First-principles data

formula; space group; case; theory; result; lab value
orthorhombic YRuP; Pnma, orthorhombic; -; r2SCAN, from the Fermi surface; mean plasma frequency 2.16 eV; -
monoclinic Sr6Pd3P5; Cm, monoclinic; -; r2SCAN; "spin polarisation of the current, negative for the minority spin 0.0 %; lowest plasma frequency of any direction 0.33 eV; highest plasma frequency of any direction 2.90 eV; resistivity times mean free path 51.3 10⁻¹⁶ Ω m²; resistivity times mean free path, along the best axis 32.9 10⁻¹⁶ Ω m²; root-mean-square Fermi velocity 4.52 10⁵ m/s"; -
monoclinic ordered GeI0.5Cl1.5; Cm, monoclinic; -; evGW0; computed band gap 2.66 eV; -
CaGeP2Se6; P21; -; r2SCAN; volume 25.8 Å³/atom; -
trigonal Ca2OF2; P-3m1, trigonal; -; HSE06; computed band gap 6.35 eV; -
hexagonal Ba2PtH2S; P-6m2, hexagonal; -; r2SCAN; magnetic moment 0.00 μB/atom; -
cubic trisodium antimonide; -; -; r2SCAN; formation energy -0.55 eV/atom; Na3Sb (P63/mmc): formation enthalpy -200 kJ/mol, or -0.52 eV/atom
CsTl2Cl3; P-3m1; -; r2SCAN; volume 31.4 Å³/atom; -
monoclinic Cs3H(SH)2; C2/m, monoclinic; gap: HSE06, wavelength: 589, thickness: 500; r2SCAN+rVV10 with independent particles and HSE06's gap; "spread of the onset of absorption between polarisations 0.19 eV; absorption coefficient at 589 nm 0.00 per μm; electronic permittivity by independent particles 3.32; Abbe number 21.0"; -
orthorhombic GaPH2I2; C222_1, orthorhombic; -; HSE06; computed least direct gap 3.66 eV; -
monoclinic dysprosium digermanate (Dy2Ge2O7); P2_1/c, monoclinic; -; r2SCAN; "density 7.21 g/cm³; energy above competing phases 64 meV/atom"; -
hexagonal BaNb2WSe6; P-6, hexagonal; -; r2SCAN+rVV10; formation energy -1.20 eV/atom; -